First-principles data

Q: What does DFT-r2SCAN give for Ba2CN2Br2 (space group C2/m)?
A: The average N nearest-neighbor distance is 1.236 Å.

Task: estimate the DFT-r2SCAN result for Ge4P5N3 (space group R3) (remark: doubtful).
Answer: average N nearest-neighbor distance 1.700 Å and average P nearest-neighbor distance 1.853 Å